DFT results

amorphous Ta2O5 with 4.7 OH per nm², tetrakis(dimethylamido)hafnium adsorbed on a full inhibitor layer of butylphosphonic acid (bound by BuPO3H2 + OH* → PC4H10O3* + H2O; 4.7 per nm²), 1.27 nm² cell by transition-state theory on rev-vdW-DF2//r2SCAN+rVV10 (remark: not checked against measurements; one patch of a glass that a learned potential made; the slab has a lower form; with estimated vibrations) → log10 of the rate constant for non-dissociative desorption in s⁻¹ at 150 °C 12.9